First-principles data

## O absorbed interstitially just beneath the NiAl(110) surface with Al/Ni termination, 4 O adatoms per cell (5.7 nm⁻²), the most weakly bound one moved to its preferred subsurface site no deeper than 2.15 Å while the rest remain adsorbed
RPBE on rescaled rev-vdW-DF2 geometries results
remark: the same calculation in rev-vdW-DF2 missed its lab check on pure metals; reference state: metastable, as a structure with another adatom moved lies lower
ΔE relative to on-surface O: 1.56 eV

## interstitial O in the subsurface of Si-terminated C54-TiSi$_2$(111), axes a < b < c, the most weakly bound atom of an adsorbed layer of 10.3 O atoms/nm² (7 per cell), with the others left on the surface, most stable site 2.15 to 4.3 Å deep
BEEF-vdW on rescaled rev-vdW-DF2 geometries results
remark: the same calculation in rev-vdW-DF2 missed its lab check on pure metals; the clean surface is partly reconstructed; reference state: metastable, as a structure with one of the layer's atoms under the surface lies lower
ΔE relative to on-surface O: 2.45 eV

## subsurface O_i in WSi$_2$(112) (tetragonal, Si termination), 4 O adatoms per cell (4.8 nm⁻²), the most weakly bound one moved to its preferred subsurface site no deeper than 2.15 Å while the rest remain adsorbed
RPBE on rescaled rev-vdW-DF2 geometries results
remark: the same calculation in rev-vdW-DF2 missed its lab check on pure metals
ΔE relative to on-surface O: 2.53 eV

## O absorbed interstitially just beneath the IrAl(110) surface with Al/Ir termination, 9.8 O/nm² adlayer (5 per cell), weakest-bound atom placed in its most stable position 2.15 to 4.3 Å beneath the surface, all others adsorbed
r2SCAN+rVV10 on rescaled rev-vdW-DF2 geometries results
remark: the same calculation in rev-vdW-DF2 missed its lab check on pure metals; a whole plane shifted sideways, so it may depend on the slab's size; metastable, as a structure with a displaced host atom lies lower
ΔE relative to on-surface O: 3.76 eV